Computed values

Compound	Space group	System	Functional	Remark	Result
ordered Zr0.75Ti0.25N	Cmmm, #65	N_i^{×} defect, supercell size: 32 atoms, reference: pure elements	PET-OMat-S (machine-learned potential)	-	defect formation energy 2.64 eV
Mo4Pd5Pt3	C2	-	TPSS	doubtful: it includes the strain energy of another functional's geometry	energy of formation -0.23 eV per atom
(110)-oriented Cr3Pd7 surface	C2/m, #12	14.9 Å thin film	DFT-r2SCAN	not the ground state	mean distance to the nearest neighbour 2.639 Å; distance between the film's outermost nuclei 14.18 Å; shortest distance between two atoms 2.553 Å
W3RhB3	Cmcm	neutral W-on-Rh antisite, 42-atom cell	DFT-PBEsol	-	density of states within about 0.4 eV of the Fermi level 0.393 states/eV per atom
ordered PtSe1.6Te0.4	P-3m1, #164	S_Se defect (site 3 of 4), 1 of 24 replaced	HSEsol	-	density of states within about 0.4 eV of the Fermi level 0.213 states/eV per atom
(11-20)-oriented ordered AlP0.4Sb0.6 surface	R3m, #160	8.3 Å thin film	DFT-HSE06	-	calculated smallest direct gap 1.721 eV
Hf2ZrN2	R3m	(11-20) surface, 11.2 Å film	DFT-HSE06	-	density of states within about 0.2 eV of the Fermi level 0.377 states/eV per atom
ordered Cd0.4Zn0.6S0.6Se0.4	R3m, #160	-	DFT-PBEsol	-	energy of formation -0.66 eV per atom
LuLaO2	R-3m, #166	-	DFT-r2SCAN	-	lattice constant a 3.396 Å; lattice constant c 18.08 Å
Au3Mg2Cu2	I4mm, #107	-	SCAN+rVV10	doubtful: it includes the strain energy of another functional's geometry	energy of mixing from Au3Mg4 and Au3Cu4 in the I4/mmm structure -32.26 meV/atom
(010)-oriented Ag2CrGaF8 surface	Cmmm, #65	3.8 Å thin film	DFT-HSE06	-	largest spin moment on one atom 2.586 μB
(110)-oriented RhCoZnSn surface	F-43m, #216	6.4 Å thin film	DFT-PBEsol	doubtful	spin polarisation near the Fermi level -39.31 %
Mn3Sn2	-	(10-11) surface slab, thickness of about 9 Å, with substitution of the outermost Sn by Si	DFT-HSE06	doubtful: the result may owe much to the strain of another method's geometry	work function 4.43 eV
AuCu5Sn4	P1	neutral Cu vacancy (next to 4 Cu and 6 Sn), 30-atom cell	HSEsol	-	density of states within about 0.4 eV of the Fermi level 0.275 states/eV per atom
Ti6Pb2O	P-3m1, #164	Mn_Pb defect, 1 of 6 replaced	DFT-HSE06	-	density of states within about 0.4 eV of the Fermi level 0.436 states/eV per atom; spin polarisation near the Fermi level 5.32 %; net spin moment of the cell 4.996 μB; largest spin moment on one atom 4.158 μB
HfVS2Se2	-	Bi substituting for V in a sheet, 1 in 6	DFT-PBEsol	-	density of states within about 0.4 eV of the Fermi level 0.432 states/eV per atom; spin polarisation near the Fermi level 62.01 %; net spin moment of the cell 4.308 μB; largest spin moment on one atom 1.053 μB